Calculated properties

TiN(111) bearing a full monolayer of O on the next N sites, one third of them capped with H, vs. amorphous SiO2 at 4.1 OH/nm², initial uptake of MoCl5 after the inhibitor bis(dimethylamino)dimethylsilane (100 Pa; a full layer wherever it stays), 10 Pa precursor partial pressure
functional: transition-state theory on rev-vdW-DF2//r2SCAN+rVV10 (no better than guessing on published processes)
remark: this method missed its lab check on sticking probabilities; first steps on ideal surfaces, not a film's selectivity; one patch of a glass that a learned potential made; the slab has a lower form; this approach missed its lab check on selectivity; uptake on oxidised TiN is rough
log10 of the uptake rate on oxidised TiN over that on SiO2 at 250 °C: 9.2